Formula & System & Theory & Remark & Activation energy of diffusion [eV] \\
\hline
single C atom inserted into amorphous Ta$_{50}$Si$_{20}$N$_{30}$ & in one cell, at the highest saddle of the easiest endless path, with nearby atoms Si 1.91, Ta 2.11, Ta 2.15, Ta 2.33, Ta 2.53 Å away, without zero-point energy & PBEsol on rescaled r2SCAN geometries & not checked against measurements; a cell of the glass isn't fully settled; the settled glass's own saddles weren't calculated, which makes the barrier unsure; a most stable site has a host atom moved to another place, and a lower one may have been missed; for H in metallic glasses such barriers are mostly above the measured ones; a learned potential made the glass & 2.56 \\